{"compound": "CuAl2", "space_group": "I4/mcm", "system": "randomly placed Hf atoms on Al sites, 11.9 per 100 lattice sites, or 18% of the Al sites", "method": "DFT (PBEsol)", "shortest Hf–Hf distance [Å]": 2.82, "smallest separation between any hafnium atom and its nearest copper neighbour [Å]": 2.57, "smallest separation between any hafnium atom and its nearest aluminum neighbour [Å]": 2.72, "shortest Cu–Cu distance [Å]": 2.37, "smallest separation between any copper atom and its nearest aluminum neighbour [Å]": 2.35, "shortest Al–Al distance [Å]": 2.60}